Computed values

crystal  symmetry  functional  cell volume per atom [Å³/atom]
Au₃NbTe₄  #215  PBEsol  29.7